r2SCAN on r2SCAN+rVV10 geometries gives the reaction W-O + HCl → W-Cl + H-O of one molecule with one W-O bond in WO₃ glass (for one representative 1.81 Å W–O bond, attacked W coordinated by 4 O, leaving O by 2 W, W–O–W angle 124°) (remark: not checked against measurements; a learned potential made the glass; its cells are open ones, with large voids; the search is unsure in glasses with a metal) an energy of the molecule beside the bond before it reacts (relative to the free gas and the empty glass) of -0.31 eV.

r2SCAN meta-GGA predicts that an O atom (bonded to 3 Ga; 3.66 Å from the defect) at an O vacancy holding one H (charge +1; as H on metal; the missing O was bonded to 3 Ga; nearest metals Ga at 1.7 Å, Ga at 2.7 Å, Ga at 2.8 Å, Ga at 3.1 Å and Ga at 3.4 Å) in amorphous GaZnO_x (Ga/Zn = 5/1) (remark: not checked against measurements; a learned potential made the glass; without the cell's charged background, about 0.2 eV higher per unit of positive charge; with the core hole its sign may differ) has an initial-state O 1s binding-energy shift (relative to its element's mean in the defect-free film) of -0.19 eV and an initial-state O 1s binding-energy shift (relative to the same atom without the defect) of -0.06 eV.

r2SCAN-D4/SMD//B3LYP-D4 gives the oxidation of the Si–Si bond in the silicon cluster model SiH(SiH₃)(OH)-SiH₃ by ClO⁻ in aqueous solution (3 additional explicit water molecules, 1 M etchant, single-step oxidation) (remark: this method missed its lab check; only the oxidant's O transfer was searched, and its Cl transfer may be much faster) a Gibbs energy barrier at 25 °C (largest rise from the reactants or any minimum reached first) of 36.0 kJ/mol and a log10 of the Eyring rate per bond in s⁻¹ (25 °C, 1 mol/L of etchant) of 6.5.

harmonic transition-state theory on RPBE//rev-vdW-DF2 predicts that cyclo[CH₂CH₂CH₂CH₂CH₂CH]* + * → cyclo[CH₂CH₂CH₂CH₂CHCH]* + H* over Ir(100) has a log10 of the forward rate constant in s⁻¹ (200 °C) of 8.9, a log10 of the forward rate constant in s⁻¹ (300 °C) of 9.6, a log10 of the forward rate constant in s⁻¹ (400 °C) of 10.1 and a log10 of the backward rate constant in s⁻¹ (300 °C, per site at unit coverages) of 5.0.

HISS gives the Bi-Si pair (Bi(Si)–Siᵢ) in Si-I (total magnetic moment 0 μB for q = +1 and 1 μB for q = 0, metastable configuration at q = 0) (remark: from an extrapolated curve; such barriers missed their lab check, and real ones can be far lower) a classical capture barrier from the configuration-coordinate curves (electron capture at charge +1) of 0.10 eV.

B3LYP-D4/C-PCM predicts that the second intermediate in the aqueous cleavage of the Si-O bond of Si(OH)F2-OH by HF2⁻ (3 further explicit waters, etchant at 1 mol/L, associative path; at this point: adduct) has a Si-O distance (bond to the leaving group) of 1.628 Å.

BEEF-vdW on rev-vdW-DF2 geometries gives an ordered monolayer of the carboxylic acid C8H8O2 (R-COOH → RCOO* + ½ H2, R = benzyl) on adsorbate-free TiN(100) (1-molecule cell, 3.74 molecules/nm²) (remark: not checked against measurements) a reaction energy per molecule (from the uncoated surface and the gas, negative if favourable) of -2.33 eV and a work function of the uncoated surface of 3.15 eV.

RPBE on r2SCAN geometries predicts that Pd on N's site in Ti2N (space group P42/mnm) (rich limits set by the pure elements or spontaneous vacancies, ignoring other compounds) (remark: not checked against measurements) has a solution energy (Ti-rich, Pd from bulk Pd) of 2.88 eV and a solution energy (N-rich, Pd from bulk Pd) of 6.43 eV.

r2SCAN meta-GGA gives one F atom replacing one O atom in amorphous Ga-Zn oxide (Ga:Zn atomic ratio 2:1) (on a threefold-coordinated O site with Ga neighbors at 1.89, 1.93 and 1.96 Å in the pristine host) (remark: a learned potential made the glass; not checked against measurements; one site in one model; includes a lasting rearrangement of the glass) a Fermi level, counted upwards from the conduction band minimum, at which the ion takes two electrons and parts into a neutral O vacancy and a distant ion (charge +1) of 0.71 eV.

harmonic transition-state theory on optB88-vdW//rev-vdW-DF2 gives the reaction Al(N(CH3)2)(C2H5)* → Al(N(CH3)2)* + C2H5* on Al-terminated D023-ZrAl3(110) (remark: the same calculation in rev-vdW-DF2 missed its lab check on barriers) a log10 of the forward rate constant in s⁻¹ (200 °C) of 4.7, a log10 of the forward rate constant in s⁻¹ (300 °C) of 6.1, a log10 of the forward rate constant in s⁻¹ (400 °C) of 7.1 and a log10 of the backward rate constant in s⁻¹ (300 °C, per site at unit coverages) of 11.3.

HSE06 on r2SCAN geometries gives hydrogen interstitial at the P-core 30-degree Shockley partial in InP (space group F4̄3m) (Burgers vector 1/6⟨112⟩, line along ⟨110⟩, glide plane (111), core structure: glide set, with its core atoms paired along the line, one defect per 16.7 Å of line) (remark: the same calculation in r2SCAN missed its lab check in Si; includes the potential of a charged line, which depends on the cell) a binding energy to the dislocation (positive if they attract, Fermi level 0.55 eV above the valence band) of 0.42 eV and a binding energy to the dislocation (positive if they attract, Fermi level 1.29 eV above the valence band) of 1.90 eV.

r2SCAN meta-GGA gives TiO₂ (space group I4₁/amd) (anatase structure, uniaxial tension along [110], all other stress components relaxed) a stiffness of the softest long-wavelength acoustic wave (at 5% tensile strain) of 44.2 GPa.

r2SCAN+rVV10 gives F-covered Ag(111) at a coverage of 20.8 F atoms/nm², starting from the clean surface (lateral cell area of 0.86 nm²) (remark: a rebuilt layer, which a real surface needn't reach) a mean Bader charge (added F bonded to 6 Ag, with at least one of those over 0.6 Å above it) of -0.73 e and a mean F-Ag bond length (added F bonded to 6 Ag, with at least one of those over 0.6 Å above it) of 2.445 Å.

HSE06 on r2SCAN+rVV10 geometries gives Y- and Ta-codoped o-Hf₀.₅Zr₀.₅O₂ (Pca2₁), Y at 6.25% and Ta at 6.25% of the cation sublattice (in-plane cell vectors of the polar phase's (001) plane scaled by +2% biaxial strain, own orientation of lowest energy, one special quasi-random Hf₁₄Zr₁₄Y₂Ta₂O₆₄ cell) (remark: not checked against measurements) a highest filled level relative to the polar Pca21 film's (aligned at the anions) of -0.02 eV and a lowest empty level relative to the polar Pca21 film's (aligned at the anions) of 0.00 eV.

LAK on r2SCAN geometries gives a Ga atom (neighbours O at 1.82, 1.84 and 1.96 Å; nearest metal Zn at 2.72 Å; 1.62 Å from the defect) with the most spin in its sphere at an O vacancy with one H 2.3 Å away (charge 0; as H on metal; the missing O was bonded to 1 Ga and 2 Zn; the metals nearest to the vacant site are Ga at 1.6 Å, Zn at 2.0 Å, Zn at 2.7 Å, Ga at 3.0 Å and Ga at 3.7 Å) in a-InGaZnO₄ at a low density of 5.53 g/cm³ (remark: not checked against measurements; a learned potential made the glass; the structure isn't a minimum in HSE06; it may ionize in a larger cell; the isotropic part lacks core polarization; this form is never the stable one in HSE06) an isotropic ⁶⁹Ga hyperfine coupling of 2540 MHz, a principal ⁶⁹Ga hyperfine value (smallest in size) of 2466 MHz, a principal ⁶⁹Ga hyperfine value (middle in size) of 2467 MHz and a principal ⁶⁹Ga hyperfine value (largest in size) of 2685 MHz.

LAK on r2SCAN geometries predicts that an O atom (bonded to 4 Zn; 3.01 Å from the defect) at interstitial H (charge -1; as a hydroxyl; nearest metals Zn at 2.3 Å, Zn at 2.5 Å, Zn at 2.5 Å, Zn at 2.5 Å and In at 2.8 Å) in amorphous In-Zn oxide (In:Zn = 1:5) (remark: such values missed their lab check; a learned potential made the glass; it may ionize in a larger cell; metals trap two of the electrons, and in HSE06 such forms are almost never as stable as charge +1; includes a lasting rearrangement of the glass) has a quadrupole coupling C_Q of ¹⁷O of 2.74 MHz.